{"compound": "amorphous InGaZnO_x (In/Ga/Zn molar ratio 1/1/2)", "system": "Ga atom (bonded to 4 O at 1.81 to 1.88 Å), no defects, quench #7", "method": "r2SCAN meta-GGA", "remark": "such values missed their lab check; a learned potential made the glass", "quadrupole coupling C_Q of ⁷¹Ga [MHz]": -7.7, "field-gradient asymmetry η": 0.07}
{"compound": "InGaZnO4 (amorphous)", "system": "Ga atom (bonded to 4 O; 3.57 Å from the defect) at an O vacancy holding one H (charge -1; as H on metal; the missing O was bonded to 3 In; nearest metals In at 1.7 Å, In at 1.8 Å, In at 2.2 Å, Zn at 3.1 Å and In at 3.2 Å)", "method": "HSE06 on r²SCAN geometries", "remark": "such values missed their lab check; a learned potential made the glass; it may ionize in a larger cell; metals trap two of the electrons, and in HSE06 such forms are almost never as stable as charge +1", "quadrupole coupling C_Q of ⁷¹Ga [MHz]": -16.8}
{"compound": "amorphous gallium-zinc oxide (1:1 Ga:Zn)", "system": "Ga atom (bonded to 4 O; 2.64 Å from the defect) at interstitial H (charge +1; as a hydroxyl; nearest metals Zn at 2.2 Å, Ga at 2.3 Å, Zn at 2.4 Å, Zn at 2.6 Å and Ga at 2.6 Å)", "method": "r2SCAN meta-GGA", "remark": "such values missed their lab check; a learned potential made the glass; the sign means little, as η is near 1", "quadrupole coupling C_Q of ⁷¹Ga [MHz]": 13.0, "field-gradient asymmetry η": 0.99}
{"compound": "amorphous In-Ga-Zn oxide (In:Ga:Zn = 2:1:3)", "system": "Ga atom (bonded to 4 O at 1.79 to 1.89 Å), defect-free, quenched sample 7", "method": "r2SCAN meta-GGA", "remark": "such values missed their lab check; a learned potential made the glass", "quadrupole coupling C_Q of ⁷¹Ga [MHz]": 17.2, "field-gradient asymmetry η": 0.86}
{"compound": "Ga2O3 (amorphous)", "system": "Ga atom (bonded to 4 O; 3.41 Å from the defect) at an O vacancy holding two H (charge 0; as two H on metals; the missing O was bonded to 3 Ga; nearest metals Ga at 1.9 Å, Ga at 2.2 Å, Ga at 2.6 Å, Ga at 2.7 Å and Ga at 2.9 Å)", "method": "LAK on r²SCAN geometries", "remark": "such values missed their lab check; a learned potential made the glass", "quadrupole coupling C_Q of ⁷¹Ga [MHz]": 20.9}
{"compound": "amorphous indium-gallium oxide (3:1 In:Ga)", "system": "Ga atom (bonded to 5 O at 1.85 to 2.04 Å), no defects, quench #5", "method": "r2SCAN meta-GGA", "remark": "such values missed their lab check; a learned potential made the glass", "quadrupole coupling C_Q of ⁷¹Ga [MHz]": -14.8, "field-gradient asymmetry η": 0.19}
{"compound": "amorphous indium-gallium oxide (1:5 In:Ga)", "system": "Ga atom (bonded to 4 O at 1.79 to 1.88 Å), no defects, quench #6", "method": "HSE06 on r²SCAN geometries", "remark": "such values missed their lab check; a learned potential made the glass", "quadrupole coupling C_Q of ⁷¹Ga [MHz]": -15.4}
{"compound": "amorphous In-Ga-Zn oxide (In:Ga:Zn = 2:3:1)", "system": "Ga atom (bonded to 4 O; to 5 O without the defect; 3.14 Å from the defect) at interstitial H (charge -1; as a hydroxyl; nearest metals In at 2.6 Å, Ga at 2.6 Å, In at 2.7 Å, Ga at 2.8 Å and In at 2.8 Å)", "method": "HSE06 on r²SCAN geometries", "remark": "such values missed their lab check; a learned potential made the glass; metals trap two of the electrons, and in HSE06 such forms are almost never as stable as charge +1; includes a lasting rearrangement of the glass", "quadrupole coupling C_Q of ⁷¹Ga [MHz]": -16.3}
{"compound": "amorphous In-Ga-Zn oxide (In:Ga:Zn = 1:3:6)", "system": "Ga atom (bonded to 5 O at 1.87 to 2.01 Å), defect-free, quenched sample 7", "method": "r2SCAN meta-GGA", "remark": "such values missed their lab check; a learned potential made the glass", "quadrupole coupling C_Q of ⁷¹Ga [MHz]": -7.9, "field-gradient asymmetry η": 0.74}
{"compound": "amorphous InGaZnO_x (In/Ga/Zn molar ratio 1/2/1)", "system": "Ga atom (bonded to 4 O; to 5 O without the defect; 2.29 Å from the defect) at an O vacancy (charge +2; the missing O was bonded to 1 In, 2 Ga and 1 Zn; nearest metals In at 2.2 Å, Ga at 2.3 Å, Ga at 2.3 Å, Zn at 2.4 Å and Ga at 3.2 Å)", "method": "HSE06 on r²SCAN geometries", "remark": "such values missed their lab check; a learned potential made the glass; includes a lasting rearrangement of the glass", "quadrupole coupling C_Q of ⁷¹Ga [MHz]": 18.2}
{"compound": "amorphous gallium-zinc oxide (2:1 Ga:Zn)", "system": "Ga atom (bonded to 4 O; 3.15 Å from the defect) at an O vacancy (charge 0; the missing O was bonded to 2 Ga and 1 Zn; nearest metals Ga at 1.4 Å, Ga at 1.7 Å, Zn at 2.3 Å, Ga at 3.1 Å and Ga at 3.1 Å)", "method": "HSE06 on r²SCAN geometries", "remark": "such values missed their lab check; a learned potential made the glass", "quadrupole coupling C_Q of ⁷¹Ga [MHz]": 13.4}
{"compound": "amorphous InGaZnO_x (In/Ga/Zn molar ratio 1/4/1)", "system": "Ga atom (bonded to 4 O; to 5 O without the defect; 3.21 Å from the defect) at an O vacancy (charge 0; the missing O was bonded to 1 In, 1 Ga and 1 Zn; nearest metals In at 2.3 Å, Zn at 2.3 Å, Ga at 2.6 Å, Ga at 2.6 Å and Zn at 3.2 Å)", "method": "HSE06 on r²SCAN geometries", "remark": "such values missed their lab check; a learned potential made the glass; it may ionize in a larger cell; includes a lasting rearrangement of the glass", "quadrupole coupling C_Q of ⁷¹Ga [MHz]": -19.6}
{"compound": "amorphous In-Ga-Zn oxide (In:Ga:Zn = 2:1:1)", "system": "Ga atom (bonded to 4 O at 1.81 to 1.89 Å), defect-free, quenched sample 8", "method": "HSE06 on r²SCAN geometries", "remark": "such values missed their lab check; a learned potential made the glass", "quadrupole coupling C_Q of ⁷¹Ga [MHz]": -26.8}
{"compound": "amorphous gallium-zinc oxide (1:2 Ga:Zn)", "system": "Ga atom (bonded to 4 O at 1.84 to 1.89 Å), no defects, quench #4", "method": "HSE06 on r²SCAN geometries", "remark": "such values missed their lab check; a learned potential made the glass; the sign means little, as η is near 1", "quadrupole coupling C_Q of ⁷¹Ga [MHz]": 12.5}
{"compound": "amorphous gallium-zinc oxide (5:1 Ga:Zn)", "system": "Ga atom (bonded to 5 O at 1.87 to 2.16 Å), no defects, quench #4", "method": "r2SCAN meta-GGA", "remark": "such values missed their lab check; a learned potential made the glass", "quadrupole coupling C_Q of ⁷¹Ga [MHz]": -17.1, "field-gradient asymmetry η": 0.68}
{"compound": "amorphous indium-gallium oxide (1:2 In:Ga)", "system": "Ga atom (bonded to 5 O at 1.85 to 2.04 Å), no defects, quench #6", "method": "r2SCAN meta-GGA", "remark": "such values missed their lab check; a learned potential made the glass", "quadrupole coupling C_Q of ⁷¹Ga [MHz]": 12.6, "field-gradient asymmetry η": 0.88}